Calculated properties

DFT (r2SCAN) predicts that tetragonal Er2Ti2O5S2 (space group No. 139) has a CBM effective mass of 0.92 m_e.
DFT (r2SCAN) predicts that orthorhombic Ca3Ni3In (space group No. 63) has a L* (CIELAB colour) of 79, a CIELAB a* (+ red, − green) of 1, a yellowness (b*) of 2 and a CIELAB chroma C* of 2.
DFT (r2SCAN) predicts that Zn7Ga5 (space group C2/m) has an optical dielectric constant (real part, 633 nm) of -40 and an ε″(633 nm) of 33.
hybrid DFT (HSE06) predicts that C10H16O5 (space group P-1) has a calculated smallest valence-to-conduction band separation at the same k-point of 5.88 eV and a calculated band gap including spin-orbit coupling of 5.81 eV.
DFT (r2SCAN) predicts that orthorhombic Mg5Cu6Zn (space group No. 71) has a shortest Cu–Zn distance of 2.51 Å and a shortest Mg–Cu distance of 2.63 Å.
r2SCAN+rVV10 gives triclinic C19H7BF10O (space group No. 2) a shortest C–H distance of 1.08 Å, a shortest C–F distance of 1.33 Å, a shortest B–O distance of 1.34 Å and a d_NN(C–C) of 1.38 Å.
DFT (r2SCAN) gives Sr2MnPt4Sb3 (space group P-4m2) a density ρ of 10.2 g/cm³.
r2SCAN+rVV10 gives triclinic OsI2F6 (space group No. 2) an average volume per atom of 19.0 A^3/atom.
DFT (r2SCAN) predicts that Sr2PtCuIn4 (space group Amm2) has a V_zz at the Cu nucleus of -1.13 ×10²¹ V/m², an electric field gradient asymmetry η at the copper nucleus of 0.37, a modulus of the copper nuclear quadrupole coupling e²Qq/h of 6.02 MHz and a maximum copper nuclear quadrupole resonance (NQR) frequency of 3.08 MHz.
DFT (r2SCAN) gives monoclinic Fe5Pd7 (space group No. 12) a compression modulus of 176 GPa.
r2SCAN+U predicts that tetragonal CuMg30MnO32 (space group No. 123) has a V_zz at the Cu nucleus of 21.2 ×10²¹ V/m², an electric field gradient asymmetry η at the copper nucleus of 0.00, a modulus of the copper nuclear quadrupole coupling e²Qq/h of 113 MHz, a maximum copper nuclear quadrupole resonance (NQR) frequency of 56.3 MHz, a V_zz at the Mn nucleus of 3.81 ×10²¹ V/m² and an electric field gradient asymmetry η at the manganese nucleus of 0.00.
hybrid DFT (HSE06) gives cubic Cs2PbMnF6 (space group No. 225) a calculated energy band gap of 4.85 eV.